rev-vdW-DF2 run on TaH2(NH2)Cp2 adsorbed on N-terminated ε-TaN(10-11) finished: shortest adsorbate-to-substrate Ta–N bond distance = 2.21 Å, shortest bond from adsorbate Ta to surface Ta = 2.96 Å, shortest adsorbate-to-substrate C–Ta bond distance = 2.38 Å, shortest adsorbate-to-substrate H–Ta bond distance = 1.84 Å, shortest adsorbate-to-substrate N–Ta bond distance = 2.25 Å, maximum C–C bond distance in the adsorbate = 1.46 Å